DFT results

compound; case; method; remark; result
bare h-La2O3(0001); band of the symmetric Si-C stretch of CH3 bonded to Si (one mode per cell) at the reacting site after the step SiMe3(NMe2) → SiMe3* + NMe2*, 1.2 nm² supercell; r2SCAN+rVV10; "not checked against measurements; the product may have lower forms"; IR intensity per cell with the field normal to the surface 0.2 km/mol
bare Al(111) surface; band of the antisymmetric Si-C stretch of CH3 bonded to Si (one mode per cell) at the reacting site after the step SiMe3* → SiMe2* + Me* (earlier: SiMe3(NMe2) dissociates at its bond to NMe2), 1.1 nm² supercell; rev-vdW-DF2; "such values missed their lab check in r2SCAN+rVV10; the product may have lower forms"; harmonic wavenumber 619 cm-1